DFT results

ZrSn2Se4 in Pbam, orthorhombic was studied in DFT-HSE06, where its calculated band gap Eg equals 1.0 eV.
Ba3Bi2Te2S4 in R-3m was studied in DFT-HSE06, where its calculated band gap Eg equals 1.1 eV.
Within DFT-HSE06, Cd2GeSiP4 in I-4, tetragonal is found to have a calculated band gap Eg of 2.1 eV.
double perovskite Sr2AlTaO6 was studied in DFT-HSE06, where its calculated band gap Eg equals 5.2 eV.